Computed values

Crystal; Symmetry; Functional; Remark; Result
Cu15TaNb4S20(201) slab; P-42m; DFT-r2SCAN; perhaps lowered by a distortion; E_surf 0.67 J/m²
RbNaAl2Se4; C2; r2SCAN+rVV10; -; magnetic moment per atom 0.00 μ_B/atom
Li4Ba6Sr6Ag2Sc6Hf3O24Te6; F222; DFT-r2SCAN; -; computed Eg 2.49 eV
FeGa7(BAs4O16)(AsO4)5; C2; r2SCAN+U; -; volume per atom 13.4 Å3/atom